Simulation summary

α-Al$_{2}$O$_{3}$, complex of an Y dopant on an Al site and a N dopant on an O site (Y$_{Al}$–N$_{O}$), ground-state configuration in each charge state; DD-r2SCAN (remark: its two charges lie on unlike sites or axes; not checked against measurements); (+/0) defect level above the top of the valence band 2.59 eV; ∂(ε(+1/0) − E$_{VBM}$)/∂P 0 meV/GPa; rate of change with pressure of E$_{C}$ − E$_{T}$ for the (+1/0) level 50 meV/GPa
amorphous Ga-Zn oxide (Ga:Zn = 1:5), O atom (bonded to 1 Ga and 3 Zn; 3.27 Å from the defect) at an O vacancy (charge 0; the missing O was bonded to 1 Ga and 3 Zn; nearest metals Zn at 1.4 Å, Zn at 1.8 Å, Zn at 1.9 Å, Ga at 3.0 Å and Zn at 3.4 Å); LAK on r2SCAN geometries (remark: such values missed their lab check; a learned potential made the glass; includes a lasting rearrangement of the glass); ¹⁷O quadrupolar coupling constant C_Q -1.13 MHz
OH-terminated m-HfO$_{2}$(-111) (terminal OH: 2.3 nm⁻², bridging OH: 2.3 nm⁻²), Cl atom (in Cl3HMoO; bonded to Mo) of the adsorbed product of the step O-MoCl4* + H2O → O-MoCl3(OH)* + HCl (earlier: MoCl5 binds at O-H and loses Cl as HCl), adsorbed at a surface density of 0.76 × 10¹⁴ per cm²; PBEsol ΔSCF on r2SCAN+rVV10 geometries (remark: not checked against measurements; the product may have lower forms); ΔBE(Cl 2p3/2) vs. Cl bonded to H in HCl(g) -3.70 eV
reaction HCOOH* → CHOH* + O* on Ru(0001) precovered with 1.3 hfac per nm², 1.59 nm² cell, hfac: hexafluoroacetylacetonate; rev-vdW-DF2 (remark: this method missed its lab check on clean surfaces' barriers; any barrier to entering the layer is left out); apparent activation energy relative to the gas-phase reactant -0.21 eV